{"formula": "MgSnO2", "sg": "P4mm", "case": "under 4 GPa", "xc": "PBEsol+D3", "volume [Å³ per atom]": 15.0}